rev-vdW-DF2 predicts that a sheet of MnBi2Te4 in R-3m (1 layer) has a net magnetic moment μ of 0.71 μB per atom.
DFT (LDA) predicts that rhombohedral FeBr3 (iron(III) bromide) in R-3, rhombohedral has a net magnetic moment μ of 1.20 μB per atom.
DFT-PBE predicts that Ni3Au2 in R-3m has a net magnetic moment μ of 0.34 μB per atom.
DFT (LDA) gives a (11-20)-oriented film of CrB2 (chromium diboride) (slab thickness of about 7 Å) a net magnetic moment μ of 0.07 μB per atom.